DFT results

PBEsol ΔSCF on r²SCAN+rVV10 geometries predicts that a surface Mo atom (bonded to 10 Mo, and to N of the adsorbate; 0.2 Å above the adsorbate-free surface's top heavy atom; one of 3 alike) beside intact adsorbed Hf(NEtMe)4 on Mo(110) (clean surface) (θ = 0.65 nm⁻²) (remark: its lab check passed, but had no case like this) has a core-level Mo 3d5/2 binding energy (from the Fermi level, calibrated to one measured line) of 227.77 eV and a core-level Mo 3d5/2 binding-energy shift (relative to the substrate's own line) of -0.13 eV.